Computed values

Crystal; Space group; Method; Result
ZnNbF6; P312; r2SCAN; "hole effective mass in the ab plane 26 m0; m_h* (∥ c) 36 m0"
CoGa2TeO8; Cmmm; r²SCAN+U; "a-axis hole mass m_h,a 1.6 m0; b-axis hole mass m_h,b 1.8 m0; m_h* (∥ c) 1.9 m0"
CsRb2SrBr5; Immm; r²SCAN+rVV10; b-axis hole mass m_h,b 0.67 m0
Rb6HBr3Cl2; C2/m; r²SCAN+rVV10; "hole effective mass m_h* at 4° from the (001) normal 19 m0; b-axis hole mass m_h,b 35 m0; effective mass of holes at 4° to the a-axis 38 m0"
MgWTe3O12; P2; r2SCAN; "hole effective mass m_h* at 7° from the (001) normal 2.8 m0; b-axis hole mass m_h,b 5.5 m0; effective mass of holes at 7° to the a-axis 6.6 m0"
C5H8FNO2; P212121; r²SCAN+rVV10; "a-axis hole mass m_h,a 14 m0; m_h* (∥ c) 18 m0; b-axis hole mass m_h,b 22 m0"
MgH4S2Cl2; C2/m; r²SCAN+rVV10; "hole effective mass along a direction 29° from [10−1] 0.66 m0; hole effective mass along a direction 10° from [101] 1.1 m0; b-axis hole mass m_h,b 8.7 m0"
C12H14CaN4O8; C2/c; r²SCAN+rVV10; "a-axis hole mass m_h,a 2.0 m0; b-axis hole mass m_h,b 2.3 m0"
CaSO4; I41/amd; r2SCAN; "hole effective mass in the ab plane 2.9 m0; m_h* (∥ c) 10 m0"
Ta9NbO25; I-4; r2SCAN; "hole effective mass in the ab plane 15 m0; m_h* (∥ c) 12 m0"
LiSr3TcO6; R-3c; r2SCAN; "hole effective mass in the ab plane 21 m0; m_h* (∥ c) 2.1 m0"
C28H26N2Te2; P-1; r²SCAN+rVV10; "hole mass m_h at 7° off the b-axis 1.2 m0; effective mass of holes at 7° to the bc-plane normal 3.0 m0"